DFT results

We ran DFT-r2SCAN on cubic IrPtSi (F4̄3m, cubic) and found that its DOS near E_F (about ±0.2 eV) is 0.286 states/eV per atom, its avg. Fermi velocity v_F is 10.87 10⁵ m/s, its Hill shear modulus is 99.32 GPa, its Young's modulus (Voigt–Reuss–Hill average) is 264.2 GPa, its C11 is 490.1 GPa and its C12 is 143.8 GPa.

We ran DFT (LDA) on In4BiSb2Se (I-42m) (+2% biaxial strain in the (100) plane) and found that its DOS near E_F (about ±0.2 eV) is 0.267 states/eV per atom, its total energy per atom referenced to zero strain is 3.580 meV per atom and its direction-averaged in-plane stress σ_ip (positive for tension) is 0.809 GPa.

When tetragonal CdPtSc (I4mm, tetragonal) (at the lattice parameters of ScPtAu) is calculated with DFT-HSE06, the DOS near E_F (about ±0.2 eV) is 0.215 states/eV per atom and the avg. Fermi velocity v_F is 7.663 10⁵ m/s.

We ran DFT-r2SCAN on InGa3NAs3 (Pm) (+3% biaxial strain in the (010) plane, other dimensions held) and found that its DOS near E_F (about ±0.2 eV) is 0.045 states/eV per atom, its total energy per atom referenced to zero strain is 22.20 meV per atom and its direction-averaged in-plane stress σ_ip (positive for tension) is 5.340 GPa.

When La2ZnGa (P4/mmm) is calculated with WC, the DOS near E_F (about ±0.2 eV) is 0.995 states/eV per atom and the avg. Fermi velocity v_F is 3.390 10⁵ m/s.

We ran DFT-HSE06 on tetragonal RuSc₂Mg₃ (P4/mmm, tetragonal) and found that its DOS near E_F (about ±0.2 eV) is 0.352 states/eV per atom.

When hexagonal In₂Sc (P6/mmm, hexagonal) is calculated with optB88-vdW, the DOS near E_F (about ±0.2 eV) is 0.504 states/eV per atom and the avg. Fermi velocity v_F is 4.767 10⁵ m/s.

When tetragonal Nb₂VCN₂ (I4/mmm, tetragonal) (at the lattice parameters of TiNb₂CN₂) is calculated with DFT-r2SCAN, the DOS near E_F (about ±0.2 eV) is 0.512 states/eV per atom, the directionally averaged bare plasma frequency is 6.872 eV, the unscreened plasma energy in the basal plane is 8.314 eV, the c-axis unscreened plasma energy is 1.855 eV, the directionally averaged resistivity–mean free path product is 6.879 10⁻¹⁶ Ω m² and the ρλ perpendicular to the c-axis is 4.714 10⁻¹⁶ Ω m².

We ran MS1 on Ta2MoSe4Te2 (P3m1) (-1.2% uniaxial strain along [11-20]) and found that its DOS near E_F (about ±0.2 eV) is 0.681 states/eV per atom.

We ran DFT-HSE06 on hexagonal Hf₂NSe (P6₃/mmc, hexagonal) and found that its DOS near E_F (about ±0.2 eV) is 0.347 states/eV per atom.

When LaRhP (I41md) is calculated with DFT-r2SCAN, the DOS near E_F (about ±0.2 eV) is 0.523 states/eV per atom, the directionally averaged bare plasma frequency is 3.208 eV, the unscreened plasma energy in the basal plane is 3.445 eV, the c-axis unscreened plasma energy is 2.670 eV, the directionally averaged resistivity–mean free path product is 20.17 10⁻¹⁶ Ω m² and the ρλ perpendicular to the c-axis is 17.55 10⁻¹⁶ Ω m².

When tetragonal CuNiCaSi₂ (I4̄m2, tetragonal) is calculated with DFT (LDA), the DOS near E_F (about ±0.2 eV) is 0.483 states/eV per atom.

When Nb2GeSn (R-3m) (on the lattice of Pb2GeSn) is calculated with rev-vdW-DF2, the DOS near E_F (about ±0.2 eV) is 1.097 states/eV per atom.

When hexagonal Au₃Ta (P6̄m2, hexagonal) is calculated with optB88-vdW, the DOS near E_F (about ±0.2 eV) is 0.449 states/eV per atom and the avg. Fermi velocity v_F is 6.253 10⁵ m/s.

We ran r²SCAN+rVV10 on tetragonal AgCu₃ (I4/mmm, tetragonal) (at the lattice parameters of Cu₃In) and found that its DOS near E_F (about ±0.2 eV) is 0.290 states/eV per atom and its avg. Fermi velocity v_F is 11.30 10⁵ m/s.

Experimentally, NbB2 (P6/mmm) has a Young's modulus of 630 GPa. We ran DFT-PBEsol on NbB2 (R-3m) and found that its DOS near E_F (about ±0.2 eV) is 0.535 states/eV per atom, its avg. Fermi velocity v_F is 4.660 10⁵ m/s, its Hill shear modulus is 142.1 GPa, its Young's modulus (Voigt–Reuss–Hill average) is 356.9 GPa, its C11 is 368.5 GPa and its C12 is 187.3 GPa.

We ran DFT-HSE06 on orthorhombic RhCa₂Si (Amm2, orthorhombic) and found that its DOS near E_F (about ±0.2 eV) is 0.385 states/eV per atom and its avg. Fermi velocity v_F is 4.868 10⁵ m/s.

When tetragonal Ir₆WTi (P4/mmm, tetragonal) is calculated with DFT-r2SCAN, the DOS near E_F (about ±0.2 eV) is 0.321 states/eV per atom.

We ran DFT-r2SCAN on tetragonal Ag₂MgBa₃ (P4/mmm, tetragonal) (at the lattice parameters of Ca₃MgAg₂) and found that its DOS near E_F (about ±0.2 eV) is 0.908 states/eV per atom, its directionally averaged bare plasma frequency is 4.508 eV, its unscreened plasma energy in the basal plane is 4.416 eV, its c-axis unscreened plasma energy is 4.686 eV, its directionally averaged resistivity–mean free path product is 12.13 10⁻¹⁶ Ω m² and its ρλ perpendicular to the c-axis is 12.18 10⁻¹⁶ Ω m².

When tetragonal CuIrRu (P4/nmm, tetragonal) is calculated with DFT (LDA), the DOS near E_F (about ±0.2 eV) is 0.738 states/eV per atom.

When orthorhombic ZnCu₂Sc₂ (Immm, orthorhombic) is calculated with optB88-vdW, the DOS near E_F (about ±0.2 eV) is 0.870 states/eV per atom.

We ran rev-vdW-DF2 on SrRhGe3 (I4mm) (at 2.5 GPa) and found that its DOS near E_F (about ±0.2 eV) is 0.344 states/eV per atom.

When Ba2AuCuP2 (P-6m2) is calculated with vdW-DF-cx, the DOS near E_F (about ±0.2 eV) is 0.160 states/eV per atom.

When trigonal CV₂ (P3̄m1, trigonal) (uniaxial strain ∥ [0001]: +2%) is calculated with DFT-HSE06, the DOS near E_F (about ±0.2 eV) is 0.299 states/eV per atom, the avg. Fermi velocity v_F is 2.622 10⁵ m/s, the total energy per atom referenced to zero strain is 6.290 meV per atom and the σ (uniaxial, tension positive) is 8.757 GPa.